gas-phase ligand exchange Ir(Me-amd)(CO)2 + SiH3N(CH3)2 → Ir(N(CH3)2)(CO)2 + SiH3N(C(CH3)(NCH3))(CH3), Me-amd: N,N'-dimethylacetamidinate | ωB97X-D3(BJ) | reacting Ir-N bond length in reactant 1 2.08 angstrom | Mayer bond order of the first reactant's reacting iridium–nitrogen bond 1.02 | Hirshfeld charge q_Ir in reactant 1 0.06 e | Si–N bond length (reacting bond, second reactant) 1.72 angstrom | Mayer bond order (MBO) of the reactive Si–N bond in the second reactant 1.11 | charge on the silicon centre in the second reactant by Hirshfeld partitioning 0.34 e